Calculated properties

formula; system; method; remark; result
CaTiO₃-based perovskite alloy with 1 Ba on the Ca sublattice and 1 Zr on the Ti sublattice per 8 formula units; one special quasirandom structure, stress-free, space group P1; r²SCAN+rVV10; not checked against measurements; "CN_eff(Ba) 11.6; maximum Ba displacement from the ideal position 0.08 angstrom; ⟨Ti–X⟩ bond length 1.936 angstrom; minimum Ti bond distance d_min 1.810 angstrom; CN_eff(Ti) 5.4; maximum Ti displacement from the ideal position 0.22 angstrom"
O-deficient, Ba-doped monoclinic HfO₂ (P21/c), 6.25% of cation sites holding Ba and 3.12% of O sites empty for charge neutrality; -2% biaxial strain relative to the polar phase's (111) plane, lowest-energy orientation for this phase, one Hf₃₀Ba₂O₆₂ SQS cell; r²SCAN+rVV10; the monoclinic phase is strongly distorted; "CN_eff(Ba) 6.5; mean interatomic distance from Ba to its bonded neighbors 2.591 angstrom; CN_eff(Hf) 6.3; mean interatomic distance from Hf to its bonded neighbors 2.105 angstrom; CN_eff(O) 3.1; mean interatomic distance from O to its bonded neighbors 2.110 angstrom"
polar orthorhombic Hf₀.₅Zr₀.₅O₂ (space group Pca2_1) with 3.12% of the cations replaced by Ba and 6.25% by Ta; zero external stress, random alloy modelled by one Zr₁₅Hf₁₄Ta₂BaO₆₄ SQS; r²SCAN+rVV10; -; "CN_eff(Ba) 7.0; mean interatomic distance from Ba to its bonded neighbors 2.491 angstrom; CN_eff(O) 3.3; mean interatomic distance from O to its bonded neighbors 2.132 angstrom"